Within r2SCAN+rVV10, NaF(100) deposited on PbS(100) is found to have a work of separation of 0.304 J/m², a shortest distance across of 3.02 Å and an interface dipole of -0.505 eV. Within r2SCAN+rVV10 with HSE06 band edges, perovskite CaSnO3(010) with a SrS2(112) overlayer is found to have a valence offset (film less substrate) of 3.22 eV and a conduction offset (film less substrate) of 1.39 eV. Fd-3m Ge(110) on Pca21 HfO2(110) was studied in r2SCAN+rVV10, where its work of separation equals 1.15 J/m², its shortest distance across equals 1.84 Å and its interface dipole equals 1.79 eV. Within r2SCAN+rVV10, Pd4Se(001) deposited on Y2Si2O7(110) is found to have a shortest distance across of 2.13 Å and an interface dipole of 0.458 eV. a-Al0.5La0.5O1.09N0.27/4H-SiC was studied in dielectric-dependent PBE0 (remark: a learned potential made the glass), where its computed insulator gap equals 4.51 eV. zinc sulphide [Pbam, #55] was studied in r²SCAN, where its bulk modulus equals 73 GPa. In the lab, ZnS (zincblende, F-43m) shows a bulk modulus of 77 GPa. Nb4O5(100) deposited on NaCl(110) was studied in r2SCAN+rVV10 (remark: this method failed a lab check: work of separation), where its work of separation equals 0.794 J/m². P4/nmm WO3(001) on C2/c NdNbO4(010) was studied in r2SCAN+rVV10 with HSE06 band edges (remark: 4f levels left out), where its valence offset (film less substrate) equals -1.48 eV and its conduction offset (film less substrate) equals -5.00 eV. Within r2SCAN+rVV10, SnO(001) deposited on GaP(110), coincidence cell 2 is found to have a work of separation of 0.521 J/m², a shortest distance across of 2.73 Å and an interface dipole of -0.851 eV. cubic CdSe(110) deposited on MgB7(001), coincidence cell 2 was studied in r2SCAN+rVV10, where its work of separation equals 1.56 J/m², its shortest distance across equals 2.06 Å and its interface dipole equals 0.884 eV. Pm-3m TbZn(100) on Fm-3m CaS(100) was studied in r2SCAN+rVV10, where its shortest distance across equals 2.84 Å and its interface dipole equals 0.764 eV. Within r2SCAN with HSE06 band edges, the Ba3Pt/a-Al2O3 interface (remark: a learned potential made the glass; doubtful) is found to have a hole barrier of 5.12 eV. Within r2SCAN+rVV10, Cr(110)/N-terminated tungsten carbide-type TaN(10−12) is found to have a work of separation of 3.33 J/m², a work of adhesion (at most twice the metal's surface energy) of 3.33 J/m², a contact angle of 86.4 degrees and a spacing of 1.34 Å. I4/mmm In(101) on Pnma SrSnO3(001) was studied in r2SCAN+rVV10 (remark: this method failed a lab check: work of separation), where its work of separation equals 1.05 J/m². Within r2SCAN+rVV10, InPS4(100) deposited on MgF2(100), coincidence cell 2 is found to have a work of separation of 0.165 J/m², a shortest distance across of 2.61 Å and an interface dipole of -0.607 eV. Within HSE06, PbGe2O6 [P-31m, #162] is found to have a computed band gap of 1.65 eV. Cmcm Nb2B3(010) on F-43m ZnS(110) was studied in r2SCAN+rVV10 with HSE06 band edges (remark: this method failed a lab check: a barrier's change between two metals on one substrate), where its electron barrier equals 1.35 eV and its hole barrier equals 2.05 eV. Within r2SCAN+rVV10 with HSE06 band edges, Fm-3m KF(100) on R-3m LiRhO2(0001) is found to have a valence offset (film less substrate) of -3.95 eV and a conduction offset (film less substrate) of 1.06 eV. Fm-3m Ag(100) on C2/c Y2SiO5(10-1) was studied in r2SCAN+rVV10 (remark: this method failed a lab check: work of separation), where its work of separation equals 0.690 J/m². Within r²SCAN, MgTa4N3 [P63/mmc, #194] is found to have a bulk modulus of 257 GPa. CsPbCl3(110) with an IrO2(100) overlayer was studied in r2SCAN+rVV10 with HSE06 band edges (remark: this method failed a lab check: a barrier's change between two metals on one substrate), where its hole barrier equals 0.338 eV. a (013)-oriented TaCoSi surface [Pnma, #62] (NM calculation) was studied in PBEsol, where its surface energy equals 3.04 J/m². the Ag(100)–ML antimonene interface was studied in r2SCAN+rVV10, where its unrelaxed work of separation equals 0.863 J/m², its spacing equals 2.57 Å, its work function of the contact equals 4.36 eV and its change of vacuum level on adding the sheet equals -0.216 eV. Zr3N4(100) with an AgAlTe2(103) overlayer was studied in r2SCAN+rVV10 with HSE06 band edges, where its valence offset (film less substrate) equals 1.24 eV and its conduction offset (film less substrate) equals 1.25 eV. Within r2SCAN+rVV10, CuS2(100) deposited on CaTe(100) is found to have a shortest distance across of 2.95 Å and an interface dipole of 0.580 eV. Pm-3m BaSnO3(100) on Fm-3m NaBr(100) was studied in r2SCAN+rVV10, where its work of separation equals 1.17 J/m², its shortest distance across equals 2.66 Å and its interface dipole equals -0.890 eV. PtSe2(0001) deposited on rhombohedral Al2O3(0001) was studied in r2SCAN+rVV10 (remark: this method failed a lab check: work of separation), where its work of separation equals 0.470 J/m². Within r2SCAN+rVV10 with HSE06 band edges, Bi4Si3O12(100) with a monoclinic BiVO4(010) overlayer is found to have a valence offset (film less substrate) of 0.286 eV and a conduction offset (film less substrate) of -1.41 eV. Within r2SCAN+rVV10, TaS2(0001) deposited on Mo3B2(201) is found to have a work of separation of 1.84 J/m², a shortest distance across of 1.91 Å and a contact potential of 1.32 eV. SiS2(010) with a GaSb(110) overlayer was studied in r2SCAN+rVV10 with HSE06 band edges, where its valence offset (film less substrate) equals 2.43 eV and its conduction offset (film less substrate) equals -0.837 eV. CrO2(100) deposited on Y3Ge5(001) was studied in r2SCAN+rVV10, where its work of separation equals 2.67 J/m², its shortest distance across equals 1.82 Å and its contact potential equals 2.07 eV. Within r²SCAN, Cu in contact with BAs(110) is found to have an interface energy of 1.46 J/m².